We ran rev-vdW-DF2 on RhH(CO)4* on CO-precovered Rh(111), 7.9 CO nm⁻² (cell cross-section 1.01 nm^2) (remark: this method missed its lab check on clean surfaces; a bond is so stretched that an adsorbate may be little more than its pieces; a ligand is bound by another atom than usual; a pose with a barely broken bond is lower; an adsorbed state may be short-lived) and found that its chemisorption or physisorption energy (negative if bound) is -2.58 eV.
When SiCl4 adsorbate on the Si-terminated (021) surface of ZrSi2 (axis setting c < a < b) is calculated with r2SCAN+rVV10//rev-vdW-DF2 (remark: the same calculation in rev-vdW-DF2 missed its lab check), the chemisorption or physisorption energy (negative if bound) is -0.38 eV and the E_f [HCl(g)/SiH4(g)/H2(g) reference] is -3.70 eV.
When adsorbed cyclo-CH(CH3)CH2CH2CH2CH2 on the (100) surface of iridium is calculated with optB88-vdW//rev-vdW-DF2 (remark: the same calculation in rev-vdW-DF2 missed its lab check), the chemisorption or physisorption energy (negative if bound) is -0.92 eV and the formation energy referenced to gas-phase CH4 and H2 is 3.11 eV.
We ran RPBE//rev-vdW-DF2 on Ru(chd)(CO)3 adsorbed on Al-terminated RuAl(100) precovered with 22.3 Ru per nm² (1.61 nm² cell, chd: 1,3-cyclohexadiene) (remark: the same calculation in rev-vdW-DF2 missed its lab check on clean surfaces; the surface itself rearranges; may include the slab's own magnetism; the layer rearranges into a higher form than its reference, and a lower one may exist; an adsorbate's ring lies on the surface, and has nearly left its metal; it may split as it lands; the search may have missed a lower arrangement of the layer) and found that its chemisorption or physisorption energy (negative if bound) is -2.42 eV.
We ran HSE06-D3//r2SCAN+rVV10 on CF2 adsorbate on hydroxylated monoclinic ZrO2(-111) with surface densities of 2.3 nm⁻² terminal OH, 2.3 nm⁻² bridging OH and 2.3 nm⁻² H2O (associative (non-dissociative) adsorption at 0.75 nm⁻²) (remark: not checked against measurements; at best metastable, as a reacted form is lower in r2SCAN+rVV10; a bond of the surface opens) and found that its E_slab+ads − E_slab − E_ads,free is -1.77 eV.
We ran RPBE-D3//r2SCAN+rVV10 on adsorbed O2 on a bare β-Si3N4 (10-10) surface (associative (non-dissociative) adsorption at 0.76 nm⁻²) (remark: not checked against measurements; a bond of the surface opens) and found that its E_slab+ads − E_slab − E_ads,free is -3.95 eV.
When OH adsorbed on hydroxylated α-Al2O3(0001), with 5.1 terminal OH and 5.1 bridging OH per nm² (associative (non-dissociative) adsorption at 0.73 nm⁻²) is calculated with r2SCAN+rVV10 (remark: not checked against measurements; the gap nearly closes, so it's sensitive to the cell and method; at best metastable, as a reacted form is lower in r2SCAN+rVV10; a bond of the surface opens), the E_slab+ads − E_slab − E_ads,free is -1.33 eV.
We ran optB88-vdW//rev-vdW-DF2 on H2O adsorbed on a (10-15) ruthenium surface already carrying 1.8 ethylcyclopentadienyl ligands per square nanometer (cell cross-section 1.69 nm^2) (remark: the same calculation in rev-vdW-DF2 missed its lab check on clean surfaces) and found that its chemisorption or physisorption energy (negative if bound) is -0.74 eV.